ZnEt2 adsorbed on hydroxylated wurtzite ZnO(0001), with 5.6 bridging OH per nm², adsorbed as the whole molecule, 0.92 per square nanometre; r2SCAN+rVV10 (remark: the slab has an unscreened polarization field; at best metastable, as a reacted form is lower in r2SCAN+rVV10; a bond of the surface opens); shortest bond from adsorbate Zn to surface Zn: 2.60 Å; shortest C-Zn bond length between adsorbate and surface: 2.25 Å; shortest Zn-O bond length between adsorbate and surface: 1.91 Å; largest change in Zn-C bond length on adsorption: 0.159 Å; maximum change in C–C bond length upon adsorption: 0.010 Å